First-principles data

an In5PAs2Sb2(11-20) slab (space group No. 160) (4.5 Å thin film) was studied in DFT (LDA), where its electron affinity χ equals 3.92 eV.

Within r2SCAN+D3(BJ), a two-dimensional structure of ZrSn2S6 (space group No. 12) (1-layer-thick film) is found to have an electron affinity χ of 5.61 eV.

A sheet of MoSTe (space group R3m) (2 layers) was studied in DFT-HSE06 (remark: doubtful), where its electron affinity χ equals 6.00 eV.

Within DFT-PBEsol, an In2Ga2PAs3(010) slab (space group No. 8) (8.2 Å thin film) is found to have an electron affinity χ of 3.95 eV.

Within DFT (LDA), the (001) surface of scheelite-type NaO4I (space group I41/a) (5.7 Å film) is found to have an electron affinity χ of 6.21 eV.

A two-dimensional structure of magnesium diiodide (MgI2) was studied in DFT (LDA), where its electron affinity χ equals 2.97 eV.

Experiment gives AlAs (zincblende, F-43m) an electron affinity of 3.5 eV (298 K). Within WC, the (110) surface plane of aluminium arsenide (AlAs) (8.0 Å thin film) is found to have an electron affinity χ of 4.24 eV.

When In2O3 (Ia-3) is measured, the electron affinity is 4.45 eV. Within HSE06@PBE, a corundum-type diindium trioxide(10-11) slab (space group No. 167) (6.9 Å thin film) is found to have an electron affinity χ of 6.21 eV.